First-principles data

crystal & space group & method & average volume per atom [Å³/atom] \\
\hline
RuCoCr6 & Pm-3 & PBEsol & 11.5 \\